First-principles data

| crystal | symmetry | system | functional | remark | result |
|---|---|---|---|---|---|
| ordered Hg0.2Zn0.4Cd0.4S0.2Te0.8 | P1, no. 1 | P1 ordered phase, 56% dissimilar pairs | DFT-HSE06 | - | calculated band gap 1.42 eV |
| RbKLiP | P6_3mc, no. 186 | - | DFT-PBEsol | - | energy of formation -0.31 eV/atom |
| Nb2V2Si3 | C2/m | - | SCAN+rVV10 | - | density of states within about 0.2 eV of the Fermi level 0.609 states/eV per atom |
| Ni2FeCo | I-4m2 | - | DFT-PBEsol | - | calculated band gap 0.00 eV |
| CaMg2Ir | Cmcm, no. 63 | -1% biaxial strain parallel to (001) | DFT-r2SCAN | - | lattice constant a 4.201 Å; lattice constant b 10.28 Å; lattice constant c 8.068 Å; density 5.355 g/cm³; mean distance to the nearest neighbour 2.771 Å; shortest distance from Ir to its first shell of neighbours 2.698 Å |
| MnPt7 | I4/mmm, no. 139 | ε_[110] = +1.5%, uniaxial | DFT-r2SCAN | - | volume 15.2 Å³/atom |
| C28H30O2S2 | P-1, no. 2 | at 3 gigapascals | HSE06+D3(BJ) | doubtful: the cell isn't fully relaxed | calculated smallest direct gap 1.409 eV; hole mass (harmonic mean over directions) 1.535 m_e |
| WMoAs2Br2 | P3m1 | +1% biaxial strain in the (0001) plane | rev-vdW-DF2 | - | volume 20.7 Å³/atom |
| CrV2MoO6 | R3, no. 146 | - | DFT-PBEsol | - | density of states within about 0.2 eV of the Fermi level 0.601 states/eV per atom; spin polarisation near the Fermi level -14.00 %; largest spin moment on one atom 1.756 μB |
| YPd2Sb | P6_3/mmc, no. 194 | - | DFT-PBEsol | - | density of states within about 0.2 eV of the Fermi level 0.602 states/eV per atom |
| CsAuBr2 | P4/nmm, no. 129 | - | DFT-r2SCAN | - | lowest optical phonon at the zone centre (negative if imaginary) -36.34 cm⁻¹ |
| Fe14AlSi | Cmmm, no. 65 | - | DFT-PBEsol | - | calculated band gap 0.00 eV |
| AuAg8 | I4/mmm, no. 139 | +1.5% biaxial strain parallel to (001) | DFT-r2SCAN | - | strain normal to the (001) plane -2.152 % |
| sodium lanthanum titanate | P4/mmm, no. 123 | - | SevenNet-l3i5 (machine-learned potential) | - | volume 12.0 Å³/atom |
| Mn2HfTeO8 | Cmmm | spins alternating (001) planes | ωB97X | - | calculated smallest direct gap 8.134 eV; largest spin moment on one atom 3.734 μB |
| Y2ScAlO6 | R-3, no. 148 | ε_[0001] = -0.8%, uniaxial | DFT-PBEsol | - | mean transverse strain 0.106 % |
| ZrTi4Ir | C2/m, no. 12 | +2.25% biaxial strain parallel to (001) | BEEF-vdW | - | volume 17.8 Å³/atom |
| strontium peroxide | Pnma, no. 62 | - | DFT-PBEsol | doubtful: the k-points may have missed a band edge, or a crossing of bands | mean electron mass 1.13 m_e |
| Co4Ag | R-3m, no. 166 | - | BEEF-vdW | - | density of states within about 0.2 eV of the Fermi level 0.921 states/eV per atom; spin polarisation near the Fermi level -69.59 %; largest spin moment on one atom 1.700 μB |
| Re5Ga | Cmmm, no. 65 | - | DFT-r2SCAN | - | volume 14.7 Å³/atom |
| TiMoN2 | R-3m, no. 166 | - | DFT-r2SCAN | - | density of states within about 0.2 eV of the Fermi level 0.517 states/eV per atom; mean Fermi velocity 5.362 10⁵ m/s |
| In3Al3P2As4 | P3m1 | -1.5% biaxial strain in the (0001) plane | DFT-HSE06 | - | calculated smallest direct gap 1.375 eV; hole mass (harmonic mean over directions) 0.234 m_e; energy relative to the unstrained cell 5.348 meV/atom; mean in-plane stress, positive in tension -2.343 GPa |
| In2AlGaS4 | C2 | C2 order with 33% unlike pairs | DFT-r2SCAN | - | energy relative to the C2 order with 100% unlike pairs -1.185 meV/atom |
| C22H18N4O6S2 | P2_1/c, no. 14 | ε_[100] = +0.5%, uniaxial | rVV10 | - | calculated band gap 1.32 eV |